First-principles data

With rVV10, we obtain for UAs2 (P4/nmm) a local spin moment on U of 1.67 Bohr magnetons. Measurements on it find an ordered moment of 1.6 μB (for U, 4.2 K).